Simulation summary

formula, system, method, remark, result
gas-phase reaction Si(NHMe)(NMe2)3 → SiH(NMe2)3 + HN=CH2, -, ωB97M(2)//PBE0-D3(BJ), not checked against measurements, reaction enthalpy at 298 K 175.2 kJ/mol
transition state 2 for aqueous-phase rupture of the Ge–Si bond by H₂O in a GeH(GeH3)(SiH3)-SiH3 cluster representing SiGe, "3 further explicit waters, in pure water, direct path with no adduct; at this point: 2 H transfers", B3LYP-D4/C-PCM, -, Ge-Si distance (bond to the leaving group) 4.323 Å; magnitude of the imaginary frequency 640 cm-1
Ta(NH)F4* isomerization to Ta(HF)NF3* on ε-TaN(10-11) (N termination), -, rev-vdW-DF2, this method puts whole depositions too far uphill, reaction energy (each species adsorbed separately) 1.16 eV
[Cu(C5H5N)(H2O)2]⁺(aq), "T-shaped, singlet, ligand bound by 1 ring N; ligand, in any protonation state: pyridine", ωB97M-V/SMD//B3LYP-D4 with 12 explicit outer waters, -, total intrinsic atomic orbital charge on the outer waters 0.20 e